{"formula": "diamond cubic Si", "sg": "Fd-3m", "case": "C on Si's site next to a vacancy of Si, charge +1, spin 1/2, about C3v symmetry, nucleus: Si with 4 Si at 2.35 to 2.36 Å, 5.55 Å from the atom with the most spin, mean of 3 alike", "xc": "PBEsol on HSE06 geometries", "remark": "sensitive to the k-mesh", "Voronoi spin population of the atom [electrons]": 0.012}
{"formula": "m-hafnium oxide", "case": "N–Si defect pair (Nᵢ–Si_Hf), charge 0, spin 1/2, about C1 symmetry, nucleus: Hf with 7 O at 2.00 to 2.19 Å, 3.07 Å from the atom with the most spin", "xc": "HSE06 hybrid DFT", "remark": "this charge is never the stable one", "Voronoi spin population of the atom [electrons]": 0.009, "site-projected net spin of p character (PAW sphere) [electrons]": 0.001, "d-orbital spin population in the atom's PAW sphere [electrons]": 0.008}
{"formula": "alpha-quartz silica", "case": "Au dopant on a Si site, charge +1, spin 1, about C1 symmetry, nucleus: Au with 4 O at 1.87 to 1.89 Å, part of the defect and with the most spin", "xc": "HSE06 hybrid DFT", "Voronoi spin population of the atom [electrons]": 0.393, "PAW-sphere s spin population of the atom [electrons]": -0.012, "site-projected net spin of p character (PAW sphere) [electrons]": 0.021, "d-orbital spin population in the atom's PAW sphere [electrons]": 0.374}
{"formula": "4H-silicon carbide", "case": "W interstitial, 4H polytype, charge +1, spin 1/2, about C3v symmetry, nucleus: Si with 4 C at 1.88 to 1.89 Å, 3.67 Å from the atom with the most spin, mean of 3 alike", "xc": "DD-PBE0 on HSE06 geometries", "Voronoi spin population of the atom [electrons]": 0.006}
{"formula": "beta-silicon nitride", "case": "H–P defect pair (Hᵢ–P_Si), charge -1, spin 1/2, about C1 symmetry, nucleus: P with 2 N at 1.74 to 1.76 Å, part of the defect and with the most spin", "xc": "PBEsol on HSE06 geometries", "remark": "this charge is never the stable one", "Voronoi spin population of the atom [electrons]": 0.547}
{"formula": "rutile tin dioxide", "sg": "P4₂/mnm", "case": "Si dopant on a Sn site, charge +1, spin 1/2, about C2v symmetry, nucleus: Sn with 6 O at 2.06 to 2.09 Å, 4.87 Å from the atom with the most spin, mean of 4 alike", "xc": "PBEsol on HSE06 geometries", "Voronoi spin population of the atom [electrons]": 0.000}
{"formula": "disilicon dinitride oxide (Si₂N₂O)", "sg": "Cmc2₁", "case": "N-site vacancy, charge -2, spin 1/2, about C1 symmetry, nucleus: Si with 1 O at 1.72 Å, 2 N at 1.88 to 1.98 Å and 2 Si at 2.36 to 2.37 Å, with the most spin", "xc": "r2SCAN on HSE06 geometries", "Voronoi spin population of the atom [electrons]": 0.278}
{"formula": "zinc-blende GaAs", "sg": "F-43m", "case": "interstitial C, charge 0, spin 1, about Cs symmetry, nucleus: Ga with 4 As at 2.41 to 2.44 Å, 3.52 Å from the atom with the most spin, mean of 2 alike", "xc": "r2SCAN on HSE06 geometries", "Voronoi spin population of the atom [electrons]": 0.043}